According to r2SCAN on HSE06 geometries, a vacancy of Al in alpha-Al2O3 (space group R-3c) (charge -2, spin 1/2, about C1 symmetry, nucleus: O with 4 Al at 1.84 to 1.98 Å, 2.62 Å from the atom with the most spin) has a nuclear quadrupole coupling constant of ¹⁷O of 2.02 MHz and a Voronoi atomic spin population ρ of 0.021 electrons.
According to optB88-vdW//r2SCAN+rVV10, the reaction Ru(EtCp)* + H2 → RuH* + EtCpH on AlN(0001), with NH2 on three in four of the top Al atoms and NH3 on the rest, carrying the product of N-H* + Ru(EtCp)2 → N-Ru(EtCp)* + EtCpH (slab cell with a surface area of 1.00 nm²) (remark: not checked against measurements; the polar slab has an unscreened field; the precursor's own reaction is doubtful; the reference surface relaxed to a lower form) has a ΔEr for forming the adsorbed products from the non-interacting reactants of 0.99 eV.
At the r²SCAN level, an interstitial Al atom in diamond (carbon) (in the q = -1 charge state) shows a d(Al–C) to the closest C atom of 1.77 Å, a spring constant for stretching between aluminum and the closest carbon atom of 26.6 eV/Å², a 2nd to 3rd shortest Al–C interatomic distance of 1.86 Å, a bond-stretching force constant between aluminum and each of its 2nd to 3rd closest carbon atoms of 16.4 eV/Å², an interatomic distance r(Al–C) to the 4th closest C atom of 1.89 Å and a spring constant along the line from aluminum to the 4th closest carbon atom of 13.7 eV/Å².
At the LC-ωPBE-D3(BJ)/SMD//B3LYP-D4 level, the aqueous cleavage of the Sn-O bond of Sn(OH)3-OZn(OH)(H2O)2 (a cluster model of an oxide of In, Ga, Zn or Sn, such as IGZO or ITO) by H2O2 (keeping its O-O bond) (3 further explicit waters, etchant at 1 mol/L, a path on which the metal first binds the new group) (remark: this method missed its lab check; the change with temperature is unreliable; another path, with a much lower barrier, may be taken instead; the metal has fewer neighbors than in many solids, so may react far more easily than its film; the metal may hold too few waters; ωB97M-V's barriers on metals are below measured ones; forms with a further bridge, which can be much lower, were left out) shows a per-bond log10 TST rate (rate in s⁻¹) for 1 M etchant at T = 80 °C of 4.7.
At the transition-state theory on rev-vdW-DF2//r2SCAN+rVV10 (no better than guessing on published processes) level, the initial uptake of RuO4 after the inhibitor isopropanol (100 Pa; a layer with a one-molecule gap in each cell wherever it stays) on bare TiN(100) compared with a-Si3N4 terminated by 4.3 NH2 and 4.3 NH groups per nm² (at 10 Pa precursor) (remark: this method missed its lab check on sticking probabilities; first steps on ideal surfaces, not a film's selectivity; one patch of a glass that a learned potential made; the slab has a lower form; this approach missed its lab check on selectivity; uptake on Si3N4 is rough; uptake on TiN(100) is rough) shows an orders of magnitude in uptake-rate ratio, TiN(100) over Si3N4, at 150 °C of 9.5 and an orders of magnitude in uptake-rate ratio, TiN(100) over Si3N4, at 250 °C of 9.0.
At the r2SCAN+rVV10 level, the reaction SiH2(g) + Cl* → SiH2Cl* (insertion in a surface bond) at a surface Ge atom next to Ge on (2×1) phase of Cl-covered Si(001) (lateral cell area of 2.36 nm²) (remark: not checked against measurements; a lower path may exist; a structure isn't fully relaxed) shows an ETS relative to separated reactants of -1.86 eV.
At the PBEsol + defect scattering theory level, a Lu self-interstitial in lutetium monosilicide (space group Cmcm) (remark: not checked against measurements) shows an isotropic average of the dilute-limit defect resistivity per at.% of 36.2 μΩ cm per at.%.
According to r2SCAN+rVV10, the reaction N-H* + SiH(NMe2)3 → N-SiH(NMe2)2* + HNMe2 (SiH(NMe2)3 = tris(dimethylamino)silane) on amorphous Si3N4 with 4.3 NH2 and 4.3 NH per nm² (1.16 nm² cell) (remark: one patch of a glass that a learned potential made; the slab has a lower form) has a qB(reacting H, TS) from Bader charge analysis of 0.51 e and a qB(reacting Si, TS) from Bader charge analysis of 3.07 e.
At the r2SCAN + SOC + Boltzmann transport with a constant mean free path level, the strontium cadmium germanide SrCdGe (space group Pnma) (r²SCAN geometry, b < a < c setting) (remark: the same calculation in r2SCAN missed its lab check; its Fermi surface is small, so slight doping could change this greatly; the mean Hall coefficient's sign depends on the scattering that is assumed) shows an ordinary Hall coefficient for B ∥ a and ωcτ ≪ 1 at 295 K (RH < 0 for electrons) of -65.7 ×10⁻¹⁰ m³/C, an ordinary RH (B ∥ b, B → 0, 295 K) of -42.3 ×10⁻¹⁰ m³/C, a RH (ordinary, B → 0, B ∥ c, T = 295 K, negative if electron-like) of -20.0 ×10⁻¹⁰ m³/C and a directionally averaged low-field Hall coefficient R0 at T = 295 K of -42.6 ×10⁻¹⁰ m³/C.
According to r2SCAN+rVV10, NiAl (110) surface, bare before adsorption, with 4.3 × 10¹⁴ F atoms/cm² adsorbed (A = 0.92 nm² per surface cell) (remark: a rebuilt layer, which a real surface needn't reach; from a provisional projection) has a bond-averaged F-Al ICOHP for added F atoms with Al coordination number 2 of -4.61 eV and an average covalent bond order ICOBI between F and Al for newly added F bonded to 2 Al of 0.36.
At the LAK on r2SCAN geometries level, an In atom (bonded to 6 O at 2.10 to 2.26 Å) in amorphous InZnO_x (In/Zn = 1/1) (non-defective cell, melt-quench realization 4) (remark: such values missed their lab check, which had only other elements; a learned potential made the glass) shows a ¹¹⁵In NQCC (C_Q) of 137 MHz.
At the CCSD(T)//ωB97X-D3(BJ) level, the electron-induced dipolar dissociation of gaseous CH2FCH2 into CH2F⁺ and CH2⁻ (parent molecule: 2-fluoroethyl radical) (remark: not checked against measurements) shows a thermodynamic energy threshold E_thr at 0 K of 12.61 eV.
According to HSE, Cr on Ga's site in InGaZnO4 (space group P2/m) (Ga and Zn ordered in rows, charge +2, spin 1/2, about Cs symmetry, nucleus: O with 1 Cr at 1.76 Å, 1 Ga at 2.02 Å and 1 Zn at 2.12 Å, 1.76 Å from the atom with the most spin, mean of 2 alike) has a principal component of A(¹⁷O) with the smallest absolute value of 6.57 MHz, a ¹⁷O HFC principal value Aii (second largest in magnitude) of 10.7 MHz, an oxygen-17 hyperfine interaction tensor eigenvalue farthest from zero of -25.3 MHz and a core-polarization contribution to the ¹⁷O isotropic hyperfine coupling constant of 2.88 MHz.
According to LAK ΔSCF on r2SCAN geometries, a metal with a share of the trapped electrons at interstitial H (charge -1; with two electrons trapped on metals) in amorphous oxide with a metal composition of In:Ga:Zn = 2:1:2 (remark: not checked against measurements; a learned potential made the glass; some sites may ionize in a larger cell; most sites include a lasting rearrangement of the glass; most sites are probably less stable than at charge +1) has a site-to-site variation (1σ) in the Zn 2p core-level shift across the 9 sites where the atom in question is Zn of 0.42 eV.
At the harmonic transition-state theory on optB88-vdW//rev-vdW-DF2 level, the reaction Mo(acac)* + O* → Mo(CH3C(O)CHC(CH2)O)* + OH* on Mo(321) (acac: acetylacetonate) (remark: the same calculation in rev-vdW-DF2 missed its lab check on barriers; the barrier may be too low, as DFT didn't follow the whole path) shows a base-10 logarithm of the per-site forward rate constant in s⁻¹ at 200 °C and unit coverages of 0.9, a base-10 logarithm of the per-site forward rate constant in s⁻¹ at 300 °C and unit coverages of 2.9, a base-10 logarithm of the per-site forward rate constant in s⁻¹ at 400 °C and unit coverages of 4.3 and a log₁₀(k_−1/s⁻¹), reverse step, per site with θ = 1 for each reacting adsorbate, T = 300 °C of 4.8.
At the ωB97M-V//PBE0-D3(BJ) level, gaseous Mn(iPr-fmd)2 (iPr-fmd: N,N'-diisopropylformamidinato) shows a ground-state spin multiplicity, M = 2S + 1 of 6.
At the ωB97M-V/C-PCM//B3LYP-D4 level, the aqueous cleavage of the Si-O bond of Si(OH)-O at a corner of the cube Si8O12, whose other corners bear H (a cluster model of SiO2) by OH⁻ (explicit solvation by 3 further H2O, 1 mol dm⁻³ etchant, by an associative mechanism) (remark: this method missed its lab check) shows a Gibbs free energy of the reactant complex relative to the separated reactants at 25 °C of -19.6 kJ mol⁻¹, a first transition-state free energy with respect to infinitely separated reactants (silicon–oxygen bond formation and hydrogen transfer, 25 °C) of 44.7 kJ mol⁻¹, a Gibbs free energy of the intermediate (adduct) relative to the separated reactants at 25 °C of 2.7 kJ mol⁻¹, a ΔG(isolated reactants → transition state 2) for cleavage of the Si–O bond at 25 °C of 23.5 kJ mol⁻¹ and a relative Gibbs energy of the post-reaction complex (25 °C, separated reactants as zero) of -28.2 kJ mol⁻¹.
According to r2SCAN with semicore states, an In atom (bonded to 5 O at 2.10 to 2.27 Å) in amorphous In-Ga-Zn oxide (In:Ga:Zn = 3:1:1) (defect-free, quenched sample 3) (remark: such values missed their lab check, which had only other elements; a learned potential made the glass) has a ¹¹⁵In NQCC (C_Q) of 210 MHz.
At the PBEsol ΔSCF on r2SCAN+rVV10 geometries level, a Ru atom (in H2O4Ru; bonded to 4 O, and to 3 Si of the surface) of reacted RuO4 (split into Ru (on Si), 2 × OH (with H from the slab, on Si) and 2 × O (on Si)) on (111) face of silicon whose topmost atoms each carry a single hydrogen atom (adsorbate coverage of 0.87 per nm²) (remark: not checked against measurements; other products may be lower; less sure, as electrons probably drifted into a level that the hole pulls down; less sure for a transition metal in a compound) shows a Ru 3d5/2 binding energy shift relative to Ru bonded to 4 O in gas-phase RuO4 of -11.51 eV.
At the r2SCAN+rVV10 level, H2 adsorbed on a full inhibitor layer of butanal (bound by butanal + H* → C4H9O*; 3.0 per nm²) on hydroxylated m-ZrO2(-111) with 4.5 bridging OH/nm² (slab cell with a surface area of 1.33 nm²) (remark: the reference surface relaxed to a lower form) shows a d_min(H_mol–H_surf) of 2.11 Å and a total Bader charge of the adsorbed molecule of 0.00 e.
At the B2GP-PLYP-D3(BJ)//ωB97X-D3(BJ) level, gaseous SeHEt (name: ethylhydridoselenium) (remark: not checked against measurements) shows an adiabatic ionization energy of 8.72 eV.
According to PBE0-D3(BJ)//ωB97X-D3(BJ), the gas-phase ion-pair formation e⁻ + GeH2I → GeHI⁺ + H⁻ + e⁻ (remark: not checked against measurements) has a thermodynamic energy threshold E_thr at 0 K of 10.18 eV.
According to HISS, oxygen vacancy in amorphous indium–gallium–zinc oxide (In:Ga:Zn atomic ratio 1:3:6) (sample mean) (remark: a learned potential made the glass; not checked against measurements) has a (+2/0) charge transition level below the conduction band minimum, between the most stable site of each charge state of 0.31 eV.
At the r²SCAN level, an O atom (bonded to 1 In and 2 Ga; 1.71 Å from the defect) at interstitial H (charge +1; as a hydroxyl; nearest metals In at 2.5 Å, In at 2.7 Å, In at 2.7 Å, Ga at 2.8 Å and Ga at 2.9 Å) in amorphous InGaO_x (In/Ga = 3/1) (remark: such values missed their lab check; a learned potential made the glass; includes a lasting rearrangement of the glass) shows a ¹⁷O quadrupole coupling C_Q (eQV_zz/h) of -3.52 MHz and a η (EFG) of 0.75.
At the rev-vdW-DF2 with spin-orbit coupling level, a 5-layer stack of WS2 in AbA BaB AcA CaC AcA stacking (stacking listed bottom to top, anions in uppercase) (remark: not checked against measurements) shows a mean on-site electrostatic potential of layer 2 with respect to that of layer 1 (layers labeled from the bottom) of 8.3 mV, a mean on-site electrostatic potential of layer 3 with respect to that of layer 2 (layers labeled from the bottom) of -60.1 mV, a mean on-site electrostatic potential of layer 4 with respect to that of layer 3 (layers labeled from the bottom) of -1.1 mV and a mean on-site electrostatic potential of layer 5 with respect to that of layer 4 (layers labeled from the bottom) of -8.1 mV.
According to r2SCAN+rVV10, t-phase HfO2 (space group P42/nmc) with 6.25 cation% Y and 6.25 cation% Nb (fully relaxed Hf28Y2Nb2O64 supercell, one special quasi-random structure) has a volume per cation of 33.33 Å^3.
At the ωB97X-D3(BJ) level, the gas-phase silylation reaction Si(CH3)4 + SiH4 → CH3Si(CH3)2SiH3 + CH4 shows an activation entropy ΔS‡ at 298 K and 1 bar for the singlet pathway from isolated reactants of -119.9 J/(mol K) and a zero-point energy correction to the activation enthalpy from separated reactants (singlet pathway) of -0.8 kJ mol⁻¹.
At the CCSD(T)//PBE0-D3(BJ) level, the gas-phase reaction YCp3(CO) → YCp3 + CO (remark: not checked against measurements) shows an enthalpy of bond dissociation at 298 K of 40.7 kJ mol⁻¹.
At the r2SCAN+rVV10 level, monoclinic (P21/c) ZrO2 with Sc on 3.12% of the cation sites and Ta on 3.12% of the cation sites (stress-free, one quasi-random Zr30ScTaO64 cell) shows a theoretical density of 5.928 g/cm³ and an effective polar phonon frequency of 348 1/cm.
At the HSE level, a complex of a vacant B site and an interstitial H atom in hexagonal boron nitride (C_2v configuration in charge state -1, lattice parameters fixed to experiment) shows a H–N bond length at the defect of 1.021 Å and a d(H···N) from the defect H to the closest acceptor it faces of 1.862 Å.
According to ωB97M-V//ωB97X-D3(BJ), dissociative electron capture by B(SiH3)3 in the gas phase giving B(SiH3)2 + SiH3⁻ (remark: not checked against measurements) has a thermodynamic energy threshold E_thr at 0 K of 2.07 eV.
At the r2SCAN+rVV10 level, the reaction Si2H6(g) + H* → SiH3* + SiH4(g) (exchange with a surface group; the molecule's Si atom gives one of its own H atoms to the leaving group, and takes the surface's) at a surface Si atom on unrelaxed (coherent) Si0.75Ge0.25(001)-(2×1) layer with the in-plane lattice of Si, −1.0% strain, H-terminated surface (lateral cell area of 2.36 nm²) (remark: one random arrangement of the alloy) shows a ZPE shift of the forward reaction barrier, from the adsorbed state of -0.05 eV, a ZPE contribution to the saddle-point energy relative to the separated reactants of -0.01 eV, a zero-point energy correction to the adsorption energy before reaction of 0.04 eV and a ΔE_ZPE of the overall reaction, from separated reactants to separated products of -0.01 eV.